formula & space group & functional & result \\
\hline
MgAg2In2 & Pmmn & r²SCAN & nearest-neighbour Ag–In distance 2.81 angstrom; nearest-neighbour Mg–Ag distance 2.81 angstrom \\
BaNi2Cu & R3m & r²SCAN & Ni–Ni nearest-neighbor distance 2.39 angstrom; nearest-neighbour Ni–Cu distance 2.41 angstrom; nearest-neighbour Ba–Ni distance 2.93 angstrom \\
K2PtBr4 & P4/mmm & r²SCAN+rVV10 & nearest-neighbour Pt–Br distance 2.45 angstrom; nearest-neighbour K–Br distance 3.35 angstrom \\
Ca2AgAl6 & C2/m & r²SCAN & nearest-neighbour Ag–Al distance 2.62 angstrom; Al–Al nearest-neighbor distance 2.68 angstrom; nearest-neighbour Ca–Al distance 3.14 angstrom \\
Sc2PdAl & P4/mmm & r²SCAN & nearest-neighbour Sc–Al distance 2.89 angstrom; nearest-neighbour Sc–Pd distance 2.89 angstrom \\
SrScGa2 & P4/mmm & r²SCAN & Ga–Ga nearest-neighbor distance 2.78 angstrom; nearest-neighbour Sc–Ga distance 2.91 angstrom; nearest-neighbour Sr–Ga distance 3.36 angstrom \\
Rb2PbRhCl8 & P-1 & r²SCAN+rVV10 & nearest-neighbour Rh–Cl distance 2.34 angstrom; nearest-neighbour Pb–Cl distance 2.63 angstrom; nearest-neighbour Rb–Cl distance 3.20 angstrom \\
NaIrF6 & C2/m & r²SCAN & nearest-neighbour Ir–F distance 1.88 angstrom; nearest-neighbour Na–F distance 2.27 angstrom \\
Li4SnGeO6 & C2 & r²SCAN & nearest-neighbour Ge–O distance 1.91 angstrom; nearest-neighbour Li–O distance 2.03 angstrom; nearest-neighbour Sn–O distance 2.06 angstrom \\
Rb2WSe4 & Pnma & r²SCAN+rVV10 & nearest-neighbour W–Se distance 2.31 angstrom; nearest-neighbour Rb–Se distance 3.38 angstrom \\
FeTaNb2Se10 & Pm & r²SCAN+rVV10 & Se–Se nearest-neighbor distance 2.34 angstrom; nearest-neighbour Ta–Se distance 2.46 angstrom; nearest-neighbour Fe–Se distance 2.47 angstrom; nearest-neighbour Nb–Se distance 2.63 angstrom \\
Sr2B2O5 & P-1 & r²SCAN & nearest-neighbour B–O distance 1.36 angstrom; nearest-neighbour Sr–O distance 2.46 angstrom \\
Rb4Cu2BiAs & Amm2 & r²SCAN+rVV10 & nearest-neighbour Cu–As distance 2.30 angstrom; nearest-neighbour Cu–Bi distance 2.59 angstrom; Rb–Rb nearest-neighbor distance 3.43 angstrom; nearest-neighbour Rb–As distance 3.56 angstrom \\
Ca2YTaO6 & I4/m & r²SCAN & nearest-neighbour Ta–O distance 1.97 angstrom; nearest-neighbour Y–O distance 2.17 angstrom; nearest-neighbour Ca–O distance 2.49 angstrom \\
MgRh4Zn2Sn & R-3m & r²SCAN & nearest-neighbour Rh–Zn distance 2.58 angstrom; nearest-neighbour Rh–Sn distance 2.63 angstrom; nearest-neighbour Mg–Rh distance 2.67 angstrom \\
K2Sc2PaS6 & C2/m & r²SCAN+rVV10 & nearest-neighbour Sc–S distance 2.61 angstrom; nearest-neighbour Pa–S distance 2.72 angstrom; nearest-neighbour K–S distance 3.13 angstrom \\
NaBaAgSnSe4 & I-4 & r²SCAN+rVV10 & nearest-neighbour Sn–Se distance 2.53 angstrom; nearest-neighbour Ag–Se distance 2.68 angstrom; nearest-neighbour Na–Se distance 2.84 angstrom; nearest-neighbour Ba–Se distance 3.44 angstrom \\
Mn4N3 & I4/mmm & r²SCAN & nearest-neighbour Mn–N distance 2.02 angstrom \\
NiBi3Te & P21/m & r²SCAN+rVV10 & Ni–Ni nearest-neighbor distance 2.66 angstrom; nearest-neighbour Ni–Bi distance 2.70 angstrom; nearest-neighbour Bi–Te distance 3.09 angstrom \\
RbTiSe2S & P-1 & r²SCAN+rVV10 & nearest-neighbour Ti–S distance 2.32 angstrom; nearest-neighbour Ti–Se distance 2.39 angstrom; Se–Se nearest-neighbor distance 2.42 angstrom; nearest-neighbour Rb–S distance 3.40 angstrom \\
ZrSnCl6 & P-31c & r²SCAN+rVV10 & nearest-neighbour Zr–Cl distance 2.48 angstrom; nearest-neighbour Sn–Cl distance 2.80 angstrom \\
K3InCr2Cl9 & P-3m1 & r²SCAN+U+rVV10 & nearest-neighbour Cr–Cl distance 2.47 angstrom; nearest-neighbour In–Cl distance 2.62 angstrom; nearest-neighbour K–Cl distance 3.47 angstrom \\
Sc6Bi2As & P-62m & r²SCAN & nearest-neighbour Sc–As distance 2.74 angstrom; nearest-neighbour Sc–Bi distance 2.98 angstrom \\
HfZr2Ni9 & P4/mmm & r²SCAN & nearest-neighbour Hf–Ni distance 2.61 angstrom; Ni–Ni nearest-neighbor distance 2.61 angstrom; nearest-neighbour Zr–Ni distance 2.62 angstrom \\
RbCuMnBr6 & C2 & r²SCAN+U+rVV10 & nearest-neighbour Cu–Br distance 2.40 angstrom; nearest-neighbour Mn–Br distance 2.45 angstrom; nearest-neighbour Rb–Br distance 3.33 angstrom \\
La6Co3Bi & P21/m & r²SCAN & nearest-neighbour La–Co distance 2.57 angstrom; nearest-neighbour La–Bi distance 3.36 angstrom \\
PuRuF6 & P-1 & r²SCAN & nearest-neighbour Ru–F distance 1.98 angstrom; nearest-neighbour Pu–F distance 2.28 angstrom \\
Rb2NpSnTe4 & P2/m & r²SCAN+rVV10 & nearest-neighbour Np–Te distance 3.04 angstrom; nearest-neighbour Sn–Te distance 3.16 angstrom; nearest-neighbour Rb–Te distance 3.59 angstrom \\
Cu4AgZn2 & Immm & r²SCAN & Cu–Cu nearest-neighbor distance 2.46 angstrom; nearest-neighbour Cu–Zn distance 2.57 angstrom; nearest-neighbour Cu–Ag distance 2.59 angstrom \\
Mg14ZnSi & Amm2 & r²SCAN & nearest-neighbour Mg–Si distance 2.92 angstrom; nearest-neighbour Mg–Zn distance 2.92 angstrom; Mg–Mg nearest-neighbor distance 3.03 angstrom \\
Ba2PtSi & Amm2 & r²SCAN & nearest-neighbour Pt–Si distance 2.40 angstrom; nearest-neighbour Ba–Si distance 3.25 angstrom; nearest-neighbour Ba–Pt distance 3.30 angstrom \\
La5PtSe4 & I4/mmm & r²SCAN+rVV10 & nearest-neighbour La–Pt distance 2.96 angstrom; nearest-neighbour La–Se distance 3.04 angstrom \\